gaseous NbCl5(PH3)⁺, doublet, in loosely held pieces, cation of: pentachloro(phosphine)niobium by ωB97X-D3(BJ) (remark: DFT may falsely share the charge between the ion's pieces) → Hirshfeld charge q(Nb) 0.77 e, Hirshfeld q_min(Cl) -0.10 e, highest Hirshfeld charge on any Cl atom -0.03 e, Nb Hirshfeld spin population 0.02, lowest spin population on an individual chlorine atom from Hirshfeld analysis 0.01, maximum Hirshfeld spin population on a single Cl atom 0.28
gaseous NbF5(OH2), name: aquapentafluoroniobium by ωB97X-D3(BJ) → Hirshfeld charge q(Nb) 1.05 e, Hirshfeld q_min(F) -0.28 e, highest Hirshfeld charge on any F atom -0.22 e, Hirshfeld charge on the aqua ligand 0.23 e
gaseous Nb(NtBu)Br2, name: dibromo(tert-butylimido)niobium by ωB97X-D3(BJ) → Hirshfeld charge q(Nb) 0.61 e, total Hirshfeld charge of the NC(CH₃)₃ imido fragment -0.17 e, q_Hirshfeld per Br atom -0.22 e, Nb Hirshfeld spin population 1.00, net spin on the NC(CH₃)₃ ligand by Hirshfeld partitioning -0.03, spin population (Hirshfeld) of each bromine atom 0.01
gaseous Nb(NtBu)F⁺, doublet, cation of: (tert-butylimido)fluoroniobium by ωB97X-D3(BJ) → Hirshfeld charge q(Nb) 1.15 e, total Hirshfeld charge of the NC(CH₃)₃ imido fragment 0.05 e, Hirshfeld charge q(F) -0.20 e, Nb Hirshfeld spin population 1.02, net spin on the NC(CH₃)₃ ligand by Hirshfeld partitioning -0.03, F Hirshfeld spin population 0.01
gaseous Nb(O)Me3⁻, doublet, anion of: trimethyloxoniobium by ωB97X-D3(BJ) → Hirshfeld charge q(Nb) 0.62 e, Hirshfeld charge q(O) -0.54 e, charge per CH3 ligand (Hirshfeld) -0.36 e, Nb Hirshfeld spin population 0.85, O Hirshfeld spin population 0.00, lowest Hirshfeld ligand spin population ρ_s(CH3) 0.03
gaseous NbF3, name: niobium trifluoride by ωB97X-D3(BJ) (remark: a ground state's spin is unsure) → Hirshfeld charge q(Nb) 0.85 e, Hirshfeld q_min(F) -0.29 e, highest Hirshfeld charge on any F atom -0.27 e, Nb Hirshfeld spin population 1.87, lowest spin population on an individual fluorine atom from Hirshfeld analysis 0.01, maximum Hirshfeld spin population on a single F atom 0.06
gaseous Nb(NtBu)Cl3⁺, doublet, cation of: (tert-butylimido)trichloroniobium by ωB97X-D3(BJ) → Hirshfeld charge q(Nb) 0.84 e, total Hirshfeld charge of the NC(CH₃)₃ imido fragment 0.29 e, Hirshfeld q_min(Cl) -0.05 e, highest Hirshfeld charge on any Cl atom -0.02 e, Nb Hirshfeld spin population 0.09, net spin on the NC(CH₃)₃ ligand by Hirshfeld partitioning 0.81
gaseous NbF5(PH3), name: pentafluoro(phosphine)niobium by ωB97X-D3(BJ) → Hirshfeld charge q(Nb) 1.00 e, Hirshfeld q_min(F) -0.26 e, highest Hirshfeld charge on any F atom -0.22 e, phosphine ligand charge (Hirshfeld) 0.27 e
gaseous NbF5(C2H4), name: (ethylene)pentafluoroniobium by ωB97X-D3(BJ) → Hirshfeld charge q(Nb) 1.07 e, Hirshfeld q_min(F) -0.24 e, highest Hirshfeld charge on any F atom -0.21 e, Hirshfeld charge on the C2H4 ligand 0.13 e
gaseous NbF2Cl, name: chlorodifluoroniobium by ωB97X-D3(BJ) → Hirshfeld charge q(Nb) 0.78 e, q_Hirshfeld per F atom -0.26 e, Hirshfeld charge q(Cl) -0.25 e, Nb Hirshfeld spin population 1.85, spin population (Hirshfeld) of each fluorine atom 0.02, Cl Hirshfeld spin population 0.11
gaseous NbBr⁺, quartet, cation of: niobium monobromide by ωB97X-D3(BJ) → Hirshfeld charge q(Nb) 0.96 e, Hirshfeld charge q(Br) 0.04 e, Nb Hirshfeld spin population 2.98, Br Hirshfeld spin population 0.02